reaction Al(C2H5)3* → Al(C2H5)2* + C2H5* on Al/Ni-terminated NiAl(110) precovered with 6.4 CO per nm², 0.94 nm² of surface per periodic cell; RPBE//rev-vdW-DF2 (remark: the saddle has no imaginary mode on a rigid slab; the reactant is unbound in this method, so this means little); activation barrier from the adsorbed reactant 1.24 eV
loss of one O atom from adsorbed MoO$_2$Br to the Mo(110) surface, leaving MoOBr* and O*; optB88-vdW//rev-vdW-DF2 (remark: the same calculation in rev-vdW-DF2 missed its lab check; the saddle has no imaginary mode on a rigid slab; the saddle is mainly another motion than the bond's breaking); activation barrier from the adsorbed reactant 0.32 eV
TiHCl* → TiCl* + H* on N/Ti-terminated TiN(100); rev-vdW-DF2 (remark: this method missed its lab check; the saddle has no imaginary mode on a rigid slab); activation barrier from the adsorbed reactant 1.56 eV
Ti(C$_2$H$_5$)Br$_3$(ads) → Ti(C$_2$H$_4$)Br$_3$(ads) + H(ads) on Al-terminated Al$_3$Ti(110); RPBE//rev-vdW-DF2; activation barrier from the adsorbed reactant 1.63 eV
surface reaction Al(CH$_3$CH(CH$_2$)CH$_3$)Br(ads) → AlBr(ads) + CH$_3$CH(CH$_2$)CH$_3$(ads) on Al$_3$Sc(111) with Al/Sc termination; RPBE//rev-vdW-DF2; activation barrier from the adsorbed reactant 1.16 eV
breakdown of CCHCHC(O)CHC already adsorbed on ruthenium (10$\bar{1}$5) into CHCHC* and CCHCO*; r2SCAN+rVV10//rev-vdW-DF2 (remark: the same calculation in rev-vdW-DF2 missed its lab check); activation barrier from the adsorbed reactant 0.56 eV
loss of one F atom from adsorbed BF$_3$ to the Ir(211) surface, leaving BF$_2$* and F*; RPBE//rev-vdW-DF2 (remark: the reactant is unbound in this method, so this means little); activation barrier from the adsorbed reactant 0.52 eV
SiHF(a) → SiH(a) + F(a) on the Si-terminated (111) face of TiSi$_2$, Strukturbericht C54; optB88-vdW//rev-vdW-DF2 (remark: the same calculation in rev-vdW-DF2 missed its lab check; the surface itself rearranges); activation barrier from the adsorbed reactant 0.80 eV